According to PBE0-D3(BJ), the gas-phase reaction TaI5 + H2S → TaI4(SH) + HI has a magnitude of the imaginary frequency at the transition state of 136 cm-1, a breaking S-H bond length in the transition state of 1.917 Å, a breaking Ta-I bond length in the transition state of 3.329 Å, an internuclear distance of the partially formed I-H bond in the activated complex of 1.726 Å and an internuclear distance of the partially formed Ta-S bond in the activated complex of 2.491 Å.